Computed values

formula  space group  system  method  remark  E$_{f}$ [eV atom⁻¹]
YScNi2Zn  Imm2  -  DFT-HSE06  doubtful: it includes the strain energy of another functional's geometry  -0.5
Sc$_{3}$SiC  Pm$\bar{3}$m, cubic  -  SevenNet-l3i5 (machine-learned potential)  -  -0.7
BaPtGa  P4/nmm, tetragonal  -  r²SCAN+SOC  doubtful: it includes the strain energy of another functional's geometry  -0.8
Hf$_{4}$NbC$_{2}$N$_{3}$  Cm, monoclinic  -  DFT-HSE06  doubtful: it includes the strain energy of another functional's geometry  -1.4
BaSr$_{2}$Fe$_{3}$O$_{9}$  P$\bar{3}$m1, trigonal  -  DFT-r2SCAN  -  -2.2
Hf$_{2}$Zr$_{10}$AlGaSb$_{4}$  Imm2, orthorhombic  -  DFT-HSE06  -  -0.7
MgRuIn$_{2}$  Cmcm, orthorhombic  -  DFT-HSE06  doubtful: it includes the strain energy of another functional's geometry  -0.2
KBaBi  P63/mmc  -  vdW-DF2  doubtful: it includes the strain energy of another functional's geometry  -0.8
ZrPt$_{2}$S$_{2}$Se$_{4}$  Cm, monoclinic  nanosheet, 1 layer  r²SCAN+D3(BJ)  -  -0.7
Ca$_{4}$SnGeTe$_{6}$  C2/m, monoclinic  -  DFT-HSE06  -  -1.2
Ba$_{2}$AgSbO$_{6}$  I4/m, tetragonal  -  DFT (LDA)  -  -2.1
NiBaO₂  Cmcm  -  DFT-PBEsol  -  -1.9
NaCaClBr$_{2}$  Cmcm, orthorhombic  -  PET-OMat-S (machine-learned potential)  -  -2.1
Cs4Te5Se  Cm  -  WC  doubtful: it includes the strain energy of another functional's geometry  -0.7
IrCo$_{9}$  P$\bar{6}$m2, hexagonal  -  DFT (LDA)  doubtful: it includes the strain energy of another functional's geometry  0.1
MgZn$_{3}$Hf$_{4}$N$_{8}$  C2, monoclinic  -  DFT-PBEsol  doubtful: it relaxed to a cell whose proportions differ from the given one's by over 8%  -1.1
Cr$_{3}$Co  Cmcm, orthorhombic  -  PET-OMat-S (machine-learned potential)  -  0.1
Cd$_{3}$Zn$_{2}$S$_{2}$Te$_{3}$  R3m, rhombohedral  -  r²SCAN+D3(BJ)+SOC  doubtful: it includes the strain energy of another functional's geometry  -0.6
ZrRu$_{2}$Si$_{2}$  I4/mmm, tetragonal  -  vdW-DF2  doubtful: it includes the strain energy of another functional's geometry  -0.5
HfZrTaWSi2  Pmn21  -  BLYP  doubtful: it includes the strain energy of another functional's geometry  -0.5
YSiTe$_{3}$  P$\bar{3}$1m, trigonal  -  r²SCAN+rVV10  doubtful: it includes the strain energy of another functional's geometry  -0.9
La3Y2ScO6  C2/m  -  revTPSS  doubtful: it includes the strain energy of another functional's geometry  -2.8
PtPd3Te2Se6  P1  -  r²SCAN+D3(BJ)  -  -0.4
CaPtAl  P4/nmm, tetragonal  -  DFT-PBEsol  -  -0.9
Ta$_{2}$Co$_{2}$AlSb  I$\bar{4}$2d, tetragonal  -  SevenNet-l3i5 (machine-learned potential)  -  -0.3
Mo3PtSe2S2Te4  Cm  -  DFT (LDA)  doubtful: it includes the strain energy of another functional's geometry  -0.5
Au$_{2}$GeO$_{3}$  Cc, monoclinic  -  DFT (LDA)  doubtful: it relaxed to a cell whose proportions differ from the given one's by over 8%  -0.7
Zr2CoNi  P21/m  -  DFT-r2SCAN  -  -0.3
BaGe$_{3}$TeSe$_{3}$  Cm, monoclinic  -  DFT-r2SCAN  doubtful: it includes the strain energy of another functional's geometry  -0.6
PtAg5  C2/m  -  DFT-r2SCAN  -  0.0
TiCo$_{2}$Al$_{2}$  I4mm, tetragonal  -  SOGGA  doubtful: it includes the strain energy of another functional's geometry  -0.5
Mg$_{4}$ZnSe$_{5}$  I$\bar{4}$m2, tetragonal  -  DFT-PBEsol  -  -1.1